Simulation summary

OFR2 gives Sc substituting for Ca (Sc$_\text{Ca}$) in Al$_2$Pt$_3$Ca (P6/mmm) (16.7% Sc substitution) a density of states within about 0.4 eV of the Fermi level of 0.316 states/eV per atom.
HSE06 gives a (100) film of Y$_5$P$_4$S (~9 Å slab cut parallel to {310} of the cubic parent structure, with La occupying the outermost Y sites) a work function of 2.73 eV.
LDA gives ordered MoAs$_{1.5}$P$_{0.5}$ (P1) a density of states within about 0.4 eV of the Fermi level of 0.253 states/eV per atom.
vdW-DF3-opt2 gives a neutral vacancy on the La sublattice (V$_\text{La}$) (site 1 of 2) in La$_8$Sb$_5$Te (I$\bar{4}$) (28-site supercell) a density of states within about 0.4 eV of the Fermi level of 0.901 states/eV per atom.
r2SCAN predicts that ZnRh$_2$Y$_3$Mg$_3$(10$\bar{1}$0) surface (P$\bar{6}$2m) (film thickness 12.8 Å) (remark: doubtful) has a density of states within about 0.2 eV of the Fermi level of 0.747 states/eV per atom.
HSE06 predicts that Ru3Pt5 (P4/mmm) has a computed band gap of 0.00 eV.
r2SCAN predicts that PtIrYSi$_2$(100) surface (P4/nmm) (film thickness 8.2 Å) has a mean distance to the nearest neighbour of 2.515 Å, a distance between the film's outermost nuclei of 6.462 Å and a shortest distance between two atoms of 2.346 Å.
RPA@r2SCAN gives Ti$_2$Hf$_2$N (Cmmm) a formation energy of -0.74 eV per atom.